Computed values

hybrid DFT (HSE06) run on sodium acid fluoride(001) surface [Pnnm, no. 58], t_film = 6.9 Å finished: film thickness measured between the outermost atomic centers = 5.298 Å, min. internuclear distance = 1.133 Å